Simulation summary

crystal & space group & case & theory & remark & result \\
\hline
Ta(CH3)3Cl2* → Ta(CH3)3Cl* + Cl* on Al-terminated Al3Ta(110) with 7.2 Cl nm⁻² preadsorbed & - & 1.4 nm² surface supercell & rev-vdW-DF2 & this method missed its lab check on clean surfaces' barriers; the layer has a lower arrangement that the search missed; the barrier may be far too high, as the path may not begin at the reactant's lowest pose; the surface itself rearranges; counts from the reactant's rearranged layer; may include a further rebuilding of the surface; only an estimate, as no saddle converged & energy of the transition state relative to the gas-phase reactant 0.98 eV \\
the gas-phase dissociative electron attachment e⁻ + TiCl2(OMe)2 → TiCl(OMe)2⁻ + Cl & - & - & CCSD(T)//ωB97X-D3(BJ) & not checked against measurements; a large triples correction; a ground state's spin is unsure & thermochemical threshold energy at 0 K 3.80 eV \\
the aqueous cleavage of the Si-H bond of SiF3-H by water (helped by NH3) & - & 3 further explicit waters, etchant at 1 mol/L, associative path & ωB97M-V/SMD//B3LYP-D4 & this method missed its lab check & Gibbs energy barrier at 25 °C (largest rise from the reactants or any minimum reached first) 92.2 kJ/mol; log10 of the Eyring rate per bond in s⁻¹ (25 °C, 1 mol/L of etchant) -3.4; log10 of the second-order Eyring rate constant per bond in L mol⁻¹ s⁻¹ (25 °C, dilute limit) 4.1 \\
O-site vacancy in amorphous quaternary Al–Sn–Zn–O, Al:Sn:Zn = 1:2:4 & - & EF at the CBM, referenced to ½O2 & HSE06 (relaxed in HSE06) & a learned potential made the glass; not checked against measurements & standard deviation over sites of the formation energy (charge +2) 0.76 eV; standard deviation over sites of the formation energy (charge 0) 0.37 eV \\
amorphous In-Ga oxide (In:Ga = 1:2) & - & O atom (bonded to 1 In and 2 Ga at 1.84 to 2.13 Å), defect-free, quenched sample 6 & r²SCAN & such values missed their lab check; a learned potential made the glass & quadrupole coupling C_Q of ¹⁷O 5.19 MHz; field-gradient asymmetry η 0.31 \\
Ta replacing Hf near the interface of an amorphous HfO2 layer on amorphous SiO2 & - & 0.1 Å into the amorphous HfO2 from interface 2, at a site bonded to 7 O, Fermi level at the VBM of amorphous HfO2, against bcc Ta and hcp Hf & r²SCAN & one site in one model; includes a wider rearrangement of the stack; not checked against measurements & formation energy (charge +1) -0.30 eV; formation energy (charge 0) 3.31 eV; formation energy (charge -1) 6.50 eV \\
gas-phase formation of Ga(C2H5)2Cl and Si(CH2CH3)(CH3)3 from Ga(C2H5)3 and SiCl(CH3)3 via ligand exchange & - & - & ωB97M-V//ωB97X-D3(BJ) & not checked against measurements & activation enthalpy at 298 K (from separated reactants, singlet path) 106.0 kJ/mol \\
Mo2C & Pbcn & Bi migration by the vacancy mechanism, on Mo's site, paired with a vacancy of Mo, axes a < c < b & RPBE on r2SCAN geometries & not checked against measurements; activation energies built on it missed their lab check & migration barrier (along [001]) 4.61 eV; upper bound on the migration barrier (in all three dimensions) 4.77 eV; top of the highest hop in which the guest moves (above the lowest guest-vacancy pair) 4.22 eV \\
interstitial H at the metastable form of the coincidence interface of Si-terminated NiSi2(111) with N-terminated TiN(111) & - & 1 solute per 0.88 nm², 7:12 surface unit cell match, twist angle 10.9°, TiN strain -2.8% and -2.8% & PBEsol & the same calculation in r2SCAN missed its lab check; an idealized interface, with no sites tried inside the TiN; the clean interface may be only metastable; the fracture surfaces are metastable; the conductor would break within itself first & Rice-Wang change in the work of separation per solute atom (negative if embrittling) (solute on the NiSi2 fracture surface) -0.44 eV \\
additional titanium atom in the amorphous Ta40W35Si25 matrix & - & largest-void insertion with ionic relaxation, mean of the per-site values & RPBE on r2SCAN geometries & the same calculation in r2SCAN missed its lab check; a learned potential made the glass; other atoms move most in some hops; the glass settled further at some sites; single hops understate the barrier to diffusion & barrier of the easiest single hop 1.09 eV; solution energy at the easiest hop's saddle (against bulk Ti) 1.80 eV \\
a-In–Ga–Zn–O with cation ratio In:Ga:Zn = 10:1:1 & - & O atom (bonded to 2 In and 1 Ga; 3.21 Å from the defect) at an O vacancy (charge 0; the missing O was bonded to 3 In and 1 Ga; nearest metals Ga at 1.7 Å, In at 1.9 Å, In at 2.4 Å, In at 2.9 Å and In at 3.5 Å) & HSE06 on r2SCAN geometries & such values missed their lab check; a learned potential made the glass & quadrupole coupling C_Q of ¹⁷O 5.19 MHz \\
clean β-Si3N4(0001) slab & - & O atom (in C12H9Co2O6; bonded to C; one of 3 alike) of reacted dicobalt hexacarbonyl tert-butylacetylene (split into C12H9Co2O6 (on N and Si) and H (on N)), adsorbed at an areal density of 0.67/nm² & r2SCAN+rVV10 & the surface is metastable, as it has a lower form; other products may be lower & bond length O-C 1.14 Å; height above the adsorbate-free surface's top heavy atom 4.6 Å \\
reaction RhCp(CO)2* → RhCp(CO)* + CO* on Rh(211) precovered with 7.9 NH per nm² & - & 1.78 nm² surface supercell & rev-vdW-DF2 & this method missed its lab check on clean surfaces' barriers; an adsorbate's ring lies on the surface, and has nearly left its metal; the barrier may be too high, as the path starts above the reactants' lowest state & activation barrier from the adsorbed reactant 1.02 eV \\
Hf(CH3)2Cp2 adsorbed on Si-terminated HfSi(210) (axes b < c < a) & - & - & detailed balance with unit sticking on r2SCAN+rVV10//rev-vdW-DF2 & the same calculation in rev-vdW-DF2 missed its lab check on binding energies & log10 of the desorption rate constant in s⁻¹ (200 °C) 3.8; log10 of the desorption rate constant in s⁻¹ (300 °C) 6.2; log10 of the desorption rate constant in s⁻¹ (400 °C) 7.9 \\
ZrSi2 & Cmcm, No. 63 & C49 structure with c < a < b, stretched along [100], all other stresses fully relaxed & r²SCAN & past the first instability in r2SCAN & true tensile stress (at 10% tensile strain) 16.5 GPa; true tensile stress (at 12.5% tensile strain) 19.3 GPa; true tensile stress (at 15% tensile strain) 21.5 GPa; true tensile stress (at 17.5% tensile strain) 23.2 GPa; true tensile stress (at 20% tensile strain) 24.4 GPa; true tensile stress (at 22.5% tensile strain) 25.0 GPa \\
non-crystalline In-Ga oxide of metal composition In:Ga = 1:1 & - & In atom (with a share of the trapped electrons; neighbours O at 2.17, 2.18, 2.19 and 2.30 Å; nearest metal In at 2.87 Å; 2.07 Å from the defect) at an O vacancy holding one H (charge -1; as H on metal; the missing O was bonded to 4 In; nearest metals In at 2.0 Å, In at 2.1 Å, In at 2.3 Å, In at 2.4 Å and In at 3.8 Å) & r2SCAN ΔSCF & not checked against measurements; a learned potential made the glass; it may ionize in a larger cell; metals trap two of the electrons, and in HSE06 such forms are almost never as stable as charge +1; without the cell's charged background, about 0.2 eV higher per unit of positive charge & core-level In 3d binding-energy shift (relative to its element's mean in the defect-free film) -0.53 eV \\